PET-OMat-S (machine-learned potential) predicts that PtCu2Al2 (R3m) has a lowest optical phonon at the zone centre (negative if imaginary) of 62.62 cm⁻¹.
PBE+rVV10L gives CdSrHg2 (Fm-3m) a volume of 26.4 Å³ per atom.
GFN1-xTB (tight binding) gives Mo2S3Se (P21/m) (-1.2% biaxial strain parallel to (001)) (remark: doubtful: it relaxed to a cell whose proportions differ from the given one's by over 8%) an energy relative to the unstrained cell of 3.013 meV/atom and a mean in-plane stress, positive in tension of -2.218 GPa.
GGA-PBEsol predicts that B2 PdMn (-1.5% biaxial strain parallel to (110)) has a density of states within about 0.4 eV of the Fermi level of 0.587 states/eV per atom, a largest spin moment on one atom of 3.740 μB, an energy relative to the unstrained cell of 5.071 meV/atom and a mean in-plane stress, positive in tension of -3.985 GPa. In the lab, unstrained PdMn (P4/mmm) shows an ordered moment of 4.4 μB (for Mn, neutron diffraction).
GGA-PBEsol gives Pb2SbVO6 (Pmm2) a density of states within about 0.2 eV of the Fermi level of 0.306 states/eV per atom, a spin polarisation near the Fermi level of 81.01 % and a largest spin moment on one atom of 1.129 μB.
GFN1-xTB (tight binding) gives GeSi4C5 (R3m) a volume of 11.5 Å³ per atom.
GGA-PBEsol gives Pd2GeSi (P21) (+1.2% biaxial strain parallel to (001)) a longest distance from Pd to its first shell of neighbours of 3.075 Å and a strain normal to the (001) plane of -2.131 %.
PBE+D3 gives lead metastannate (PbSnO3) (Cmcm) (remark: doubtful: it includes the strain energy of another functional's geometry) a formation energy of -1.50 eV per atom.
LDA predicts that ZrTiO4 (Cmmm) has a volume of 11.3 Å³ per atom.
Tersoff (force field) gives SiGe3 (P-6m2) (-1% uniaxial strain along [1-100]) (remark: without LO-TO splitting) a highest zone-center phonon of 500 cm⁻¹.
GGA-PBEsol gives MnCoF4 (Cmmm) (+1.6% uniaxial strain along [100]) a density of states at the Fermi level of 0.284 states/eV per atom, a spin polarisation near the Fermi level of 100 %, a largest spin moment on one atom of 4.482 μB, an energy relative to the unstrained cell of 0.885 meV/atom and a uniaxial stress, positive in tension of 2.143 GPa.
PBE+D3(BJ) gives tungsten disulphide (WS2) (P63/mmc) (-0.8% biaxial strain parallel to (0001)) a calculated band gap of 0.91 eV. Experiment gives unstrained WS2 (2H, P63/mmc) a band gap of 1.4 eV (bulk, indirect).
GGA-PBEsol predicts that Ti2NbVO8 (Pmmm) (+2% biaxial strain in the (100) plane) has a calculated band gap of 0.00 eV.
GGA-PBE predicts that GeSiO4 (C2) has a lattice constant a of 5.045 Å, a lattice constant b of 8.993 Å, a lattice constant c of 8.533 Å, a density of 2.827 g/cm³, a mean distance to the nearest neighbour of 1.657 Å and a β of the conventional cell of 91.33 °.
GGA-PBEsol gives Ga6PAs3Sb2 (Cm) a density of states within about 0.4 eV of the Fermi level of 0.321 states/eV per atom.
SevenNet-0 (machine-learned potential) predicts that MgHg3Zn4S8 (Pm) (ε_[100] = +1.5%, uniaxial) has a volume of 23.1 Å³ per atom.
GGA-PBE predicts that CuPt-ordered InAlP2 (-3% biaxial strain parallel to (0001)) has a volume of 22.5 Å³ per atom.
revPBE gives CaHfO2F2 (R3m) a calculated band gap of 4.50 eV.
r²SCAN predicts that an ultrathin sheet of niobium diselenide (NbSe2) has a lowest optical phonon at the zone centre (negative if imaginary) of 129.5 cm⁻¹.
r²SCAN predicts that Ge3Si2 (R-3m) (-1.2% biaxial strain parallel to (0001)) has a volume of 21.3 Å³ per atom.
LAK predicts that KTiOTe (Pmm2) (with the lattice vectors of KTiOSe) has a calculated band gap of 0.00 eV.
WC gives selenium (Se) (P3221) (pressurized to 4.5 GPa) (remark: doubtful: the gap is so narrow that the bands may be crossed or inverted) a calculated smallest direct gap of 0.046 eV. When Se (β, P21/c) at ambient pressure is measured, the band gap is 1.74 eV.
PET-OMat-S (machine-learned potential) gives CdZnSSe (P3m1) (+1% biaxial strain in the (0001) plane) a volume of 25.2 Å³ per atom.
GGA-PBEsol gives iridium monosilicide (IrSi) (P213) (ε_[001] = -0.5%, uniaxial) a lowest optical phonon at the zone centre (negative if imaginary) of 115.5 cm⁻¹.
GGA-PBEsol predicts that PbZnTe2 (P3m1) has a lattice constant a of 4.238 Å, a lattice constant c of 21.32 Å, a density of 7.929 g/cm³ and a mean distance to the nearest neighbour of 2.967 Å.
LDA predicts that TiCo2Bi (Fm-3m) (remark: doubtful) has a formation energy of -0.02 eV per atom.
GLLB-SC predicts that Bi2STe2 (R3m) has a hole mass (harmonic mean over directions) of 0.174 m_e.
GW (G0W0@PBE) gives HZO (HfZrO4) (Pc) a calculated smallest direct gap of 5.835 eV.
HSE03 predicts that Zn5S3SeTe (Imm2) has a calculated band gap of 1.91 eV.
PET-MAD-S 1.6 (machine-learned potential) gives epsilon-cobalt monosilicide (-2% biaxial strain parallel to (001)) a volume of 10.2 Å³ per atom.
GGA-PBE gives Rb2CaHfSe4 (C2/m) (ε_[100] = +1.2%, uniaxial) an energy relative to the unstrained cell of 0.650 meV/atom and a uniaxial stress, positive in tension of 0.636 GPa.
SevenNet-0 (machine-learned potential) gives HfMo3N4 (P-3m1) a shear modulus (Hill average) of 119.4 GPa, a Young's modulus (Hill average) of 322.1 GPa, an elastic constant C11 of 452.3 GPa, an elastic constant C12 of 245.3 GPa, an elastic constant C13 of 279.0 GPa and an elastic constant C33 of 809.5 GPa.